Task: estimate the DFT (r2SCAN) result for OsHg [P4/mmm, tetragonal].
Answer: net magnetic moment 0.86 μB/atom

Task: estimate the r2SCAN+rVV10 result for K35F39 [P2/m, monoclinic].
Answer: density 2.43 g/cm³, energy above competing phases 28 meV/atom and cohesive energy 3.70 eV/atom

Q: What does hybrid DFT (HSE06) give for kesterite Cu2ZnGeS4 [I-4, tetragonal]?
A: The volume is 18.9 Å³/atom.

Task: estimate the DFT (r2SCAN) result for NaFeSe2 [Pmc21, orthorhombic].
Answer: volume 26.8 Å³/atom

Q: What does DFT (r2SCAN) give for Sc2MgAu4Al2 [Amm2, orthorhombic] (no spin)?
A: The formation energy is -0.70 eV/atom.

Q: What does r2SCAN+U give for Fe2OF4 [Ima2]?
A: The density is 3.46 g/cm³ and the energy above competing phases is 111 meV/atom.

Q: What does DFT (PBE) give for Cs3ScCl6 [Fm-3m, cubic]?
A: The net magnetic moment is 0.00 μB/atom.

Q: What does DFT (r2SCAN) give for ThSiS [I4/mmm, tetragonal]?
A: The density is 7.37 g/cm³, the energy above competing phases is -32 meV/atom, the cohesive energy is 6.02 eV/atom and the states at Fermi level is 0.16 per eV per atom.
Measurements on ThSiS (tetragonal, P4/nmm) find a density of 7.42 g/cm³ (powder, calculated from X-ray cell).

Q: What does derived from r2SCAN and from AFQMC on cohesion (with the RPA's size correction) give for BeBCN3 [P21/m, monoclinic]?
A: The cohesive energy by AFQMC per volume is 0.656 eV/Å³.

Q: What does DFT (r2SCAN) give for Rb2AgNbS4 [Fddd, orthorhombic]?
A: The theoretical band gap is 2.07 eV.

Task: estimate the DFT (r2SCAN) result for Hf2FeSi2 [Immm].
Answer: net magnetic moment 0.00 μB/atom

Task: estimate the DFT (r2SCAN) result for TbLuCF2 [P3m1, trigonal].
Answer: density 8.90 g/cm³ and energy above competing phases 5 meV/atom